Relaxed structures from a DFT study of Ag (Fm-3m); in shear on (111) along [-1-12]

They can include metastable forms, forms that only their symmetry keeps from distorting, and reference structures, such as a clean host or a free molecule. Many lattices were held, and may come from another functional.

The crystal (Ag), relaxed in r2SCAN with its shear strain held at 1.4% and its other strains free:
{"group": "C2/m", "cell": {"a": 5.043, "b": 2.895, "c": 2.888, "beta": 124.79}, "sites": [["Ag", "2a", 0, 0, 0]]}

The crystal (Ag), relaxed in r2SCAN with its shear strain held at 3.5% and its other strains free:
{"group": "C2/m", "cell": {"a": 5.061, "b": 2.884, "c": 2.864, "beta": 124.06}, "sites": [["Ag", "2a", 0, 0, 0]]}

The crystal (Ag), relaxed in r2SCAN with its shear strain held at 7% and its other strains free:
{"group": "C2/m", "cell": {"a": 5.08, "b": 2.866, "c": 2.83, "beta": 122.67}, "sites": [["Ag", "2a", 0, 0, 0]]}

The crystal (Ag), relaxed in r2SCAN with its shear strain held at 10.5% and its other strains free:
{"group": "C2/m", "cell": {"a": 5.088, "b": 2.852, "c": 2.799, "beta": 121.13}, "sites": [["Ag", "2a", 0, 0, 0]]}

The crystal (Ag), relaxed in r2SCAN with its shear strain held at 14% and its other strains free:
{"group": "C2/m", "cell": {"a": 5.08, "b": 2.841, "c": 2.775, "beta": 119.38}, "sites": [["Ag", "2a", 0, 0, 0]]}

The crystal (Ag), relaxed in r2SCAN with its shear strain held at 17.5% and its other strains free:
{"group": "C2/m", "cell": {"a": 5.062, "b": 2.833, "c": 2.758, "beta": 117.47}, "sites": [["Ag", "2a", 0, 0, 0]]}

The crystal (Ag), relaxed in r2SCAN with its shear strain held at 21% and its other strains free:
{"group": "C2/m", "cell": {"a": 5.04, "b": 2.828, "c": 2.745, "beta": 115.51}, "sites": [["Ag", "2a", 0, 0, 0]]}

The crystal (Ag), relaxed in r2SCAN with its shear strain held at 28% and its other strains free:
{"group": "C2/m", "cell": {"a": 4.989, "b": 2.821, "c": 2.734, "beta": 111.44}, "sites": [["Ag", "2a", 0, 0, 0]]}

The crystal (Ag), relaxed in r2SCAN with its shear strain held at 31.5% and its other strains free:
{"group": "C2/m", "cell": {"a": 4.965, "b": 2.819, "c": 2.732, "beta": 109.41}, "sites": [["Ag", "2a", 0, 0, 0]]}

The crystal (Ag), relaxed in r2SCAN with its shear strain held at 24.5% and its other strains free:
{"group": "C2/m", "cell": {"a": 5.014, "b": 2.823, "c": 2.738, "beta": 113.47}, "sites": [["Ag", "2a", 0, 0, 0]]}

The crystal (Ag), relaxed in PBEsol with its shear strain held at 1.4% and its other strains free:
{"group": "C2/m", "cell": {"a": 4.979, "b": 2.859, "c": 2.851, "beta": 124.79}, "sites": [["Ag", "2a", 0, 0, 0]]}

The crystal (Ag), relaxed in PBEsol with its shear strain held at 3.5% and its other strains free:
{"group": "C2/m", "cell": {"a": 4.997, "b": 2.848, "c": 2.828, "beta": 124.05}, "sites": [["Ag", "2a", 0, 0, 0]]}

The crystal (Ag), relaxed in PBEsol with its shear strain held at 7% and its other strains free:
{"group": "C2/m", "cell": {"a": 5.015, "b": 2.831, "c": 2.794, "beta": 122.65}, "sites": [["Ag", "2a", 0, 0, 0]]}

The crystal (Ag), relaxed in PBEsol with its shear strain held at 10.5% and its other strains free:
{"group": "C2/m", "cell": {"a": 5.022, "b": 2.817, "c": 2.764, "beta": 121.11}, "sites": [["Ag", "2a", 0, 0, 0]]}

The crystal (Ag), relaxed in PBEsol with its shear strain held at 14% and its other strains free:
{"group": "C2/m", "cell": {"a": 5.015, "b": 2.807, "c": 2.741, "beta": 119.37}, "sites": [["Ag", "2a", 0, 0, 0]]}

The crystal (Ag), relaxed in PBEsol with its shear strain held at 17.5% and its other strains free:
{"group": "C2/m", "cell": {"a": 4.995, "b": 2.8, "c": 2.724, "beta": 117.44}, "sites": [["Ag", "2a", 0, 0, 0]]}

The crystal (Ag), relaxed in PBEsol with its shear strain held at 21% and its other strains free:
{"group": "C2/m", "cell": {"a": 4.975, "b": 2.793, "c": 2.712, "beta": 115.48}, "sites": [["Ag", "2a", 0, 0, 0]]}

The crystal (Ag), relaxed in PBEsol with its shear strain held at 28% and its other strains free:
{"group": "C2/m", "cell": {"a": 4.925, "b": 2.786, "c": 2.7, "beta": 111.42}, "sites": [["Ag", "2a", 0, 0, 0]]}

The crystal (Ag), relaxed in PBEsol with its shear strain held at 24.5% and its other strains free:
{"group": "C2/m", "cell": {"a": 4.95, "b": 2.789, "c": 2.705, "beta": 113.45}, "sites": [["Ag", "2a", 0, 0, 0]]}

The crystal (Ag), relaxed in PBEsol with its shear strain held at 31.5% and its other strains free:
{"group": "C2/m", "cell": {"a": 4.903, "b": 2.784, "c": 2.698, "beta": 109.41}, "sites": [["Ag", "2a", 0, 0, 0]]}

The crystal (Ag), relaxed in RPBE with its shear strain held at 1.4% and its other strains free:
{"group": "C2/m", "cell": {"a": 5.172, "b": 2.97, "c": 2.962, "beta": 124.79}, "sites": [["Ag", "2a", 0, 0, 0]]}

The crystal (Ag), relaxed in RPBE with its shear strain held at 3.5% and its other strains free:
{"group": "C2/m", "cell": {"a": 5.19, "b": 2.959, "c": 2.937, "beta": 124.05}, "sites": [["Ag", "2a", 0, 0, 0]]}

The crystal (Ag), relaxed in RPBE with its shear strain held at 7% and its other strains free:
{"group": "C2/m", "cell": {"a": 5.21, "b": 2.941, "c": 2.902, "beta": 122.67}, "sites": [["Ag", "2a", 0, 0, 0]]}

The crystal (Ag), relaxed in RPBE with its shear strain held at 10.5% and its other strains free:
{"group": "C2/m", "cell": {"a": 5.216, "b": 2.927, "c": 2.871, "beta": 121.1}, "sites": [["Ag", "2a", 0, 0, 0]]}

The crystal (Ag), relaxed in RPBE with its shear strain held at 14% and its other strains free:
{"group": "C2/m", "cell": {"a": 5.208, "b": 2.916, "c": 2.848, "beta": 119.34}, "sites": [["Ag", "2a", 0, 0, 0]]}

The crystal (Ag), relaxed in RPBE with its shear strain held at 17.5% and its other strains free:
{"group": "C2/m", "cell": {"a": 5.189, "b": 2.908, "c": 2.831, "beta": 117.43}, "sites": [["Ag", "2a", 0, 0, 0]]}

The crystal (Ag), relaxed in RPBE with its shear strain held at 21% and its other strains free:
{"group": "C2/m", "cell": {"a": 5.166, "b": 2.903, "c": 2.819, "beta": 115.45}, "sites": [["Ag", "2a", 0, 0, 0]]}

The crystal (Ag), relaxed in RPBE with its shear strain held at 28% and its other strains free:
{"group": "C2/m", "cell": {"a": 5.117, "b": 2.896, "c": 2.808, "beta": 111.4}, "sites": [["Ag", "2a", 0, 0, 0]]}

The crystal (Ag), relaxed in RPBE with its shear strain held at 31.5% and its other strains free:
{"group": "C2/m", "cell": {"a": 5.096, "b": 2.895, "c": 2.807, "beta": 109.4}, "sites": [["Ag", "2a", 0, 0, 0]]}

The crystal (Ag), relaxed in RPBE with its shear strain held at 24.5% and its other strains free:
{"group": "C2/m", "cell": {"a": 5.141, "b": 2.899, "c": 2.812, "beta": 113.42}, "sites": [["Ag", "2a", 0, 0, 0]]}
